DFT results

The band of the C-C stretch of CH2 bonded to C and Si (mixed with the rock of CH3 bonded to C; the higher in wavenumber of 2 such; one mode per cell) at the reacting site after the step N-H* + Si(nPr)(OMe)3 → N-Si(nPr)(OMe)2* + MeOH on β-Si3N4(0001) with 6.0 NH2 and 6.0 NH per nm² (1.5 nm² cell) was studied in r2SCAN+rVV10 (remark: the product may have lower forms), where its average length of the stretching bonds equals 1.531 angstrom, its Cartesian spring constant between the bonded atoms along the internuclear axis equals 16.9 eV/Å² and its contribution of the assigned motion to the band equals 39 %. Within r2SCAN+rVV10, the band of the Ge-Cl stretch of Cl bonded to Ge (one mode per cell) at the reacting site after the step SiH2Cl2(g) → SiH2Cl* + Cl* (at two bonded surface atoms (bare Ge and bare Ge)) on otherwise hydrogen-terminated Si(110) surface (simulation cell of 1.3 nm²) (remark: the product may have lower forms) is found to have an average length of the stretching bonds of 2.208 angstrom and a Cartesian spring constant between the bonded atoms along the internuclear axis of 10.4 eV/Å². The band of the Si-O stretch of O bonded to two Hf and Si (mixed with the skeletal bend at Si bonded to three C and O; one mode per cell) at the reacting site after the step SiMe3Cl → SiMe3* + Cl* on clean (-111) surface of HfO2 in the monoclinic phase (simulation cell of 1.3 nm²) was studied in rev-vdW-DF2 (remark: the product may have lower forms), where its average length of the stretching bonds equals 1.692 angstrom. Within PBEsol, the band of the O-H stretch of hydrogen-bonded OH bonded to Si (one mode per cell) at the reacting site before the step O-MoOCl3* + H → O-MoOCl2* + HCl (earlier: MoOCl4 binds at O-H and loses Cl as HCl) on low-cristobalite SiO2(101) (single-silanol coverage: 4.9 nm⁻²) (simulation cell of 1.6 nm²) is found to have an average length of the stretching bonds of 0.985 angstrom. The band of the Ga-O stretch of OH bonded to Ga (one mode per cell) at the reacting site before the step O-H* + O-Si(SiCl3)Cl2* → (O)2Si(SiCl3)Cl* + HCl (earlier: Si2Cl6 binds at O-H and loses Cl as HCl; SiCl3 = trichlorosilyl) on a-InGaZnO4 terminated by OH at an areal density of 6.9 nm⁻² (simulation cell of 1.2 nm²) was studied in r2SCAN+rVV10 (remark: one small patch, and a learned potential made the glass), where its average length of the stretching bonds equals 1.825 angstrom and its Cartesian spring constant between the bonded atoms along the internuclear axis equals 16.1 eV/Å². Within PBEsol, the band of the Al-C stretch of CH3 bonded to Al (mixed with the rock of CH3 bonded to Al; one mode per cell) at the reacting site after the step AlMe3 → AlMe2* + Me* on Ru(0001) with 0.25 ML of O in hcp hollows, (2×2) (simulation cell of 1.0 nm²) (remark: the product may have lower forms) is found to have an average length of the stretching bonds of 1.949 angstrom. Within r2SCAN+rVV10, the band of the Ti-Cl stretch of Cl bonded to Mo and Ti (one mode per cell) at the reacting site before the step TiCl3* → TiCl2* + Cl* (earlier: TiCl4 dissociates at its bond to Cl) on uncovered (110) face of molybdenum (simulation cell of 1.1 nm²) is found to have an average length of the stretching bonds of 2.316 angstrom, a Cartesian spring constant between the bonded atoms along the internuclear axis of 7.9 eV/Å² and a contribution of the assigned motion to the band of 77 %. Within PBEsol, the band of the antisymmetric N-C stretch of CH3 bonded to N (one mode per cell) at the reacting site after the step SiMe3(NMe2) → SiMe3* + NMe2* on clean GaN(10-10) (simulation cell of 1.0 nm²) (remark: the product may have lower forms) is found to have an average length of the stretching bonds of 1.442 angstrom.